DFT results

HSE gives ZrAgZn [P-6m2] a D(E) averaged from about 0.4 eV below to about 0.4 eV above EF of 0.433 states/eV per atom.
LDA gives Lu6P3TeSe2 [C2/m] a D(E) averaged from about 0.4 eV below to about 0.4 eV above EF of 0.319 states/eV per atom.